Computed values

clean Si(001)-2×1, band of the Si-H stretch of SiH bonded to C and two Si (one mode per cell) at the reacting site after the step Si2H6(g) → Si2H5* + H* (at the two atoms of one dimer (bare Si and bare C)), 2.4 nm² cell | r2SCAN+rVV10 (remark: not checked against measurements; this method's intensities are noisy on Si and Ge, and weak ones by twofold or more; the product may have lower forms) | infrared intensity (per cell, field normal to the surface) 4.1 km/mol
hydroxylated α-cristobalite SiO<sub>2</sub>(101) (single silanols, 4.9 OH/nm²), band of the rock of CH3 bonded to N (mixed with the antisymmetric deformation of CH3 bonded to N; the 2nd highest in wavenumber of 5 such; one mode per cell) at the reacting site after the step O-H* + SiMe2(NMe2)2 → O-SiMe(NMe2)2* + CH4, in-plane cell area of 1.6 nm² | rev-vdW-DF2 (remark: not checked against measurements; the product may have lower forms) | infrared intensity (per cell, field normal to the surface) 0.4 km/mol